Computed values

1. V_O with added H near the a-HfO₂/a-SiO₂ interface, 5.5 Å into the a-HfO₂ from interface 1: r²SCAN (remark: one site in one model; the passivant doesn't stay bonded at the defect; the same calculation in HSE06 missed its lab check) thermodynamic transition level ε(+3/+1) relative to the valence band maximum of amorphous HfO₂ 2.11 eV